Computed values

* MnSi2, (001)-oriented film, with a thickness of about 15 Å: HSEsol magnetization M 0.58 μB/atom
* Fe2CoPd3 (space group P4/mmm): DFT-PBEsol magnetization M 1.46 μB/atom
* (100) AlNi5Pt6 surface (space group C2/m), 19.4 Å thick layer: BEEF-vdW magnetization M 0.37 μB/atom
* rutile VO2 (space group P42/mnm), (100) surface, 11.3 Å film: PBEsol+U magnetization M 0.33 μB/atom
* (010) fergusonite NbDyO4 surface, 5.5 Å thick layer: DFT-r2SCAN magnetization M 0.83 μB/atom
* (110) AuPd2Fe surface (space group P4/mmm), 5.9 Å thick layer: DFT-r2SCAN magnetization M 1.02 μB/atom
* CoB (space group Pnma), (110) surface, 3.9 Å film: DFT-PBEsol magnetization M 0.16 μB/atom
* (010) NiPdCo4 surface (space group Amm2), 6.4 Å thick layer: DFT-HSE06 (remark: doubtful: the run may have ended in a false, metastable or unconverged electronic or spin state) magnetization M 1.56 μB/atom
* (110) NiCoSi surface (space group Pnma), 4.4 Å thick layer: DFT-PBEsol magnetization M 0.25 μB/atom
* PtU2C2 (space group I4/mmm): DFT (LDA) magnetization M 0.43 μB/atom
* V2O3 (space group R-3): DFT-r2SCAN (remark: doubtful: it relaxed to a cell whose proportions differ from the given one's by over 8%) magnetization M 0.80 μB/atom
* CuNi5 (space group P4/mmm): rMS-RPBEl magnetization M 0.54 μB/atom